DFT results

[HSE06] Tl2MnCl3F [Immm]: theoretical Eg = 3.43 eV